Computed values

RPBE gives the AsInPd5(112) surface in P4/mmm, no. 123 an E_ads(H) from RPBE of -0.48 eV.
RPBE gives the AgH2Pt2(001) surface in I4/mmm, no. 139 an E_ads(H) from RPBE of -0.43 eV.
RPBE predicts that the sigma-IrNb2(001) surface has an E_ads(H) from RPBE of -0.91 eV.
RPBE predicts that the Pd3S8(10-11) surface in R-3, no. 148 (remark: relaxed again to a volume 8% larger than its try's) has an E_ads(H) from RPBE of -0.13 eV, an E_ads(O) from RPBE of 1.38 eV and a RPBE adsorption energy difference E_ads(H) − E_ads(O) of -1.51 eV.
RPBE gives the CoGa2Hf6(11-20) surface in P-62m, no. 189 an E_ads(H) from RPBE of -1.04 eV.
RPBE predicts that the NiAs-type BiPt(10-10) surface in P6_3/mmc, no. 194 has an E_ads(H) from RPBE of -0.32 eV.
RPBE predicts that C49-Si2Ti has an E_ads(H) from RPBE of -0.14 eV, a RPBE adsorption energy of OH of -0.754 eV and a ΔE(*H) − ΔE(*OH) (GGA-RPBE) of 0.62 eV.
RPBE gives the AlGeRu2(110) surface in Fm-3m, no. 225 an E_ads(H) from RPBE of -0.41 eV, an E_ads(S) from RPBE of -1.48 eV and a RPBE adsorption energy difference E_ads(H) − E_ads(S) of 1.07 eV.
RPBE predicts that the Mg3NZn(100) surface in Pm-3m, no. 221 has an E_ads(H) from RPBE of -0.43 eV.
RPBE predicts that the CaSiSr(001) surface in Pnma, no. 62 has an E_ads(H) from RPBE of -0.09 eV.
RPBE predicts that the AsCu2(001) surface in P4/nmm, no. 129 has an E_ads(H) from RPBE of 0.52 eV, a RPBE adsorption energy of OH of 0.79 eV and a ΔE(*H) − ΔE(*OH) (GGA-RPBE) of -0.27 eV.
RPBE predicts that the (210) surface of CaPtIn in Pnma has an E_ads(H) from RPBE of -0.15 eV, a RPBE adsorption energy of OH of -0.83 eV and a ΔE(*H) − ΔE(*OH) (GGA-RPBE) of 0.68 eV.
RPBE predicts that the Ce2O2Sn(103) surface in I4/mmm, no. 139 has an E_ads(H) from RPBE of -0.08 eV.
RPBE gives NTaTi in Pmn2_1, no. 31 (slab: large) (remark: −0.95 eV on another face) an E_ads(H) from RPBE of -1.21 eV.
RPBE predicts that the (20-1) surface of Ti4C3 in C2/m has an E_ads(H) from RPBE of -0.90 eV, an E_ads(N) from RPBE of -1.23 eV and a RPBE adsorption energy difference E_ads(H) − E_ads(N) of 0.329 eV.
RPBE gives the (112) surface of Pt5SnSi in P4/mmm an E_ads(H) from RPBE of -0.60 eV, a RPBE adsorption energy of OH of -0.21 eV and a ΔE(*H) − ΔE(*OH) (GGA-RPBE) of -0.40 eV.